Calculated properties

According to PBEsol ΔSCF on r2SCAN+rVV10 geometries, a surface Al atom (bonded to 5 O; 0.4 Å below the surface's top heavy atom; one of 10 alike) of bare α-Al2O3(1-102) (remark: its calibration, in a metal, may not carry over) has an Al 2p3/2 CEBE (vs. vacuum, calibrated to one measured line) of 79.35 eV.